Al8 Fe4 Gd1 in I4/mmm, #139, biaxially strained by -0.8% in the (001) plane by r2SCAN => density of states within about 0.4 eV of the Fermi level 0.482 states/eV per atom, spin polarisation near the Fermi level -38.71 %, largest spin moment on one atom 6.965 μB